## CrMo<sub>4</sub> in I4/m, No. 87
PET-OMat-S (machine-learned potential) results
shear modulus (Hill average): 103.6 GPa
Young's modulus (Hill average): 271.7 GPa
elastic constant C11: 389.4 GPa
elastic constant C12: 183.3 GPa
elastic constant C13: 147.9 GPa
elastic constant C33: 421.0 GPa

## Pt<sub>6</sub>PdFe<sub>5</sub> in Immm, No. 71
EAM (force field) results
shear modulus (Hill average): 62.24 GPa
Young's modulus (Hill average): 171.2 GPa
Poisson's ratio (Hill average): 0.375
longitudinal speed of sound in a polycrystal: 4.365 km/s
transverse speed of sound in a polycrystal: 1.951 km/s
elastic Debye temperature: 277.5 K

## GeSnTe<sub>2</sub> in P4/mmm, No. 123
GAM results
shear modulus (Hill average): 25.16 GPa
Young's modulus (Hill average): 59.64 GPa
elastic constant C11: 62.96 GPa
elastic constant C12: 25.20 GPa
elastic constant C13: 6.08 GPa
elastic constant C33: 83.64 GPa

## Pt<sub>6</sub>TaTi<sub>5</sub> in Cmmm, No. 65
PET-OMat-S (machine-learned potential) results
shear modulus (Hill average): 84.06 GPa
Young's modulus (Hill average): 220.5 GPa
Poisson's ratio (Hill average): 0.311
longitudinal speed of sound in a polycrystal: 4.675 km/s
transverse speed of sound in a polycrystal: 2.446 km/s
elastic Debye temperature: 325.6 K

## FeGe2C6P6 in P-31m
rVV10 results
shear modulus (Hill average): 11.47 GPa
Young's modulus (Hill average): 30.38 GPa
Poisson's ratio (Hill average): 0.325
longitudinal speed of sound in a polycrystal: 4.175 km/s
transverse speed of sound in a polycrystal: 2.127 km/s

## Sn3S2Se in C2/c
r2SCAN results
shear modulus (Hill average): 28.68 GPa
Young's modulus (Hill average): 72.57 GPa
Poisson's ratio (Hill average): 0.265
longitudinal speed of sound in a polycrystal: 4.065 km/s
transverse speed of sound in a polycrystal: 2.297 km/s
elastic Debye temperature: 258.7 K

## Al<sub>5</sub>Ni<sub>3</sub>PtRu in P4mm, No. 99
PET-OMat-S (machine-learned potential) results
shear modulus (Hill average): 71.92 GPa
Young's modulus (Hill average): 188.9 GPa
elastic constant C11: 215.6 GPa
elastic constant C12: 141.1 GPa
elastic constant C13: 142.8 GPa
elastic constant C33: 237.7 GPa

## LaAgO in P4/nmm
MACE-MPA-0 (machine-learned potential) results
shear modulus (Hill average): 26.73 GPa
Young's modulus (Hill average): 68.65 GPa
elastic constant C11: 98.38 GPa
elastic constant C12: 34.21 GPa
elastic constant C13: 34.56 GPa
elastic constant C33: 76.49 GPa

## Fe7Pd in I4/mmm
SevenNet-0 (machine-learned potential) results
shear modulus (Hill average): 35.11 GPa
Young's modulus (Hill average): 98.26 GPa
elastic constant C11: 227.2 GPa
elastic constant C12: 116.5 GPa
elastic constant C13: 150.2 GPa
elastic constant C33: 177.2 GPa

## TlSbF6 in R-3m, started as R-3m
PBEsol results
shear modulus (Hill average): 7.11 GPa
Young's modulus (Hill average): 19.01 GPa
elastic constant C11: 32.55 GPa
elastic constant C12: 17.03 GPa
elastic constant C13: 10.36 GPa

## Bi<sub>2</sub>SnGa<sub>9</sub> in P4/mmm, No. 123
PET-OMat-S (machine-learned potential) results
remark: doubtful: it relaxed to a cell whose proportions differ from the given one's by over 8%
shear modulus (Hill average): 3.41 GPa
Young's modulus (Hill average): 9.96 GPa
elastic constant C11: 42.24 GPa
elastic constant C12: 40.13 GPa
elastic constant C13: 42.96 GPa
elastic constant C33: 50.22 GPa

## La2AgGa in Fm-3m
PET-OMAD-S (machine-learned potential) results
shear modulus (Hill average): 6.57 GPa
Young's modulus (Hill average): 18.93 GPa
elastic constant C11: 54.70 GPa
elastic constant C12: 53.32 GPa
elastic constant C44: 18.69 GPa
Poisson's ratio (Hill average): 0.441

## C<sub>4</sub>H<sub>12</sub>F<sub>4</sub>O<sub>2</sub>Te<sub>2</sub>Sn<sub>2</sub> in P-1, No. 2
SevenNet-0+D3(BJ) (machine-learned potential) results
shear modulus (Hill average): 4.86 GPa
Young's modulus (Hill average): 13.00 GPa
Poisson's ratio (Hill average): 0.337

## NbV4Co in F-43m
r2SCAN results
remark: doubtful
shear modulus (Hill average): 54.93 GPa
Young's modulus (Hill average): 149.4 GPa
elastic constant C11: 248.7 GPa
elastic constant C12: 142.1 GPa
elastic constant C44: 56.04 GPa
Poisson's ratio (Hill average): 0.360

## antimony selenide bromide in P6<sub>3</sub>mc, No. 186, on the lattice of SbSeCl
MACE-MPA-0+D3(BJ) (machine-learned potential) results
shear modulus (Hill average): 10.67 GPa
Young's modulus (Hill average): 27.95 GPa
elastic constant C11: 46.67 GPa
elastic constant C12: 28.96 GPa
elastic constant C13: 12.77 GPa
elastic constant C33: 30.75 GPa

## β-zinc tetraborate
SevenNet-0 (machine-learned potential) results
shear modulus (Hill average): 113.3 GPa
Young's modulus (Hill average): 288.1 GPa
Poisson's ratio (Hill average): 0.271
longitudinal speed of sound in a polycrystal: 9.582 km/s
transverse speed of sound in a polycrystal: 5.371 km/s
elastic Debye temperature: 898.5 K

## CuIrS<sub>4</sub> in P2/m, No. 10
PBEsol results
shear modulus (Hill average): 43.62 GPa
Young's modulus (Hill average): 105.8 GPa
Poisson's ratio (Hill average): 0.213
longitudinal speed of sound in a polycrystal: 4.379 km/s
transverse speed of sound in a polycrystal: 2.644 km/s
elastic Debye temperature: 338.2 K

## In<sub>4</sub>SiC<sub>4</sub> in P6<sub>3</sub>mc, No. 186
SevenNet-l3i5 (machine-learned potential) results
shear modulus (Hill average): 53.84 GPa
Young's modulus (Hill average): 140.2 GPa
elastic constant C11: 201.2 GPa
elastic constant C12: 100.4 GPa
elastic constant C13: 65.32 GPa
elastic constant C33: 203.7 GPa

## Hg<sub>6</sub>Cd<sub>2</sub>S<sub>5</sub>Te<sub>3</sub> in P3m1, No. 156
Stillinger-Weber (force field) results
shear modulus (Hill average): 19.53 GPa
Young's modulus (Hill average): 52.24 GPa
elastic constant C11: 76.85 GPa
elastic constant C12: 40.53 GPa
elastic constant C13: 39.16 GPa
elastic constant C33: 90.73 GPa

## FeNi2Ag in P4/mmm
SevenNet-0 (machine-learned potential) results
remark: doubtful: it relaxed to a cell whose proportions differ from the given one's by over 8%
shear modulus (Hill average): 44.96 GPa
Young's modulus (Hill average): 116.7 GPa
elastic constant C11: 137.5 GPa
elastic constant C12: 88.14 GPa
elastic constant C13: 70.97 GPa
elastic constant C33: 131.9 GPa

## Cd<sub>6</sub>S<sub>2</sub>SeTe<sub>3</sub> in Cm, No. 8
Stillinger-Weber (force field) results
shear modulus (Hill average): 25.90 GPa
Young's modulus (Hill average): 66.05 GPa
Poisson's ratio (Hill average): 0.275
longitudinal speed of sound in a polycrystal: 3.861 km/s
transverse speed of sound in a polycrystal: 2.151 km/s
elastic Debye temperature: 230.3 K

## GaPd<sub>6</sub>Ba<sub>2</sub>As in R-3m, No. 166
HSE06 results
shear modulus (Hill average): 22.13 GPa
Young's modulus (Hill average): 60.86 GPa
elastic constant C11: 126.9 GPa
elastic constant C12: 61.96 GPa
elastic constant C13: 63.86 GPa
elastic constant C33: 100.3 GPa

## BiInHf<sub>6</sub> in Pm-3, No. 200
PET-MAD-S 1.6 (machine-learned potential) results
shear modulus (Hill average): 44.05 GPa
Young's modulus (Hill average): 115.5 GPa
elastic constant C11: 195.2 GPa
elastic constant C12: 54.89 GPa
elastic constant C44: 31.96 GPa
Poisson's ratio (Hill average): 0.311

## Zn<sub>2</sub>Cd<sub>3</sub>MgS<sub>6</sub> in P3m1, No. 156, on the lattice of MgCd3Zn2Se6
PET-OMAD-S+D3(BJ) (machine-learned potential) results
shear modulus (Hill average): 21.49 GPa
Young's modulus (Hill average): 53.85 GPa
elastic constant C11: 64.58 GPa
elastic constant C12: 23.75 GPa
elastic constant C13: 17.89 GPa
elastic constant C33: 79.64 GPa